1. Ca3TeO6 in R-3: DFT (r2SCAN) energy above hull 0.0 meV/atom, cohesive energy 5.18 eV/atom, density 4.06 g/cm³, formation energy with spin-orbit coupling -2.613 eV/atom
2. HfNiRhIn in F-43m: DFT (r2SCAN) formation energy -0.60 eV/atom
3. Zr2Ru5GeB2 in P4/mbm: DFT (r2SCAN) interband ε2 (0.5 eV) 36, interband ε2 (0.75 eV) 26, interband ε2 (1 eV) 18, interband ε2 (1.25 eV) 13, interband ε2 (1.5 eV) 15, interband ε2 (2 eV) 20
4. Rb8CrZr6Br20 in Fm-3m: r2SCAN+rVV10 magnetic moment 0.00 μB/atom